Simulation summary

We ran DFT-PBE on AgAuPb8 (C222) (remark: doubtful: it includes the strain energy of another functional's geometry) and found that its energy of mixing from AuPb4 and AgPb4 in the Ccce structure is 0.279 meV/atom.